Calculated properties

crystal & space group & case & theory & remark & result \\
\hline
Ag₂ScInS₄ & #82 & (1,1) superlattice & DFT (r2SCAN) & - & m_h* (harmonic average over directions) 2.089 m_0 \\
LaScAg₂Cd₂P₄ & #156 & (2,2) superlattice & hybrid DFT (HSE06) & - & m_h* (harmonic average over directions) 0.221 m_0 \\
Na₂Cu₂BrClI₂ & #156 & (2,2) superlattice & DFT (r2SCAN) & - & m_h* (harmonic average over directions) 0.757 m_0 \\
YLuAg2Te4 & P-3m1 & 1 + 1 superlattice & DFT (r2SCAN) & - & m_h* (harmonic average over directions) 0.243 m_0 \\
CuBSeS & #81 & (2,2) superlattice & DFT (r2SCAN) & - & m_h* (harmonic average over directions) 0.619 m_0; median of the energy distribution of optical transitions 5.447 eV \\
Sr₄AgAuO₄F₂ & #12 & - & hybrid DFT (HSE06) & doubtful & m_h* (harmonic average over directions) 8.499 m_0 \\
ferroelectric LiTaO3 & R3c & - & DFT (r2SCAN) & doubtful & m_h* (harmonic average over directions) 1.846 m_0 \\
Cs2BiSbTe4 & Pm & 1 + 1 superlattice & hybrid DFT (HSE06) & doubtful & m_h* (harmonic average over directions) 1.107 m_0 \\